We ran r2SCAN on HSE06 geometries on the (N<sub>O</sub>–N<sub>O</sub>) defect complex in rutile tin dioxide [No. 136] (charge +2, spin 1, about C1 symmetry, nucleus: Sn with 5 O at 2.01 to 2.06 Å and 1 N at 2.34 Å, 2.34 Å from the atom with the most spin) (remark: the isotropic part lacks core polarization) and found that its ¹¹⁹Sn isotropic hyperfine parameter is -289 MHz and its axial component b of the tin-119 hyperfine tensor (A∥ = A<sub>iso</sub> + 2b) is -20.6 MHz.